Simulation summary

Formula & Space group & Method & Volume per atom [Å³/atom] \\
\hline
YMn₂PaO₈ & C2, monoclinic & r²SCAN+U & 11.3 \\
PdAu₆Al₂ & C2/m, monoclinic & r²SCAN & 16.5 \\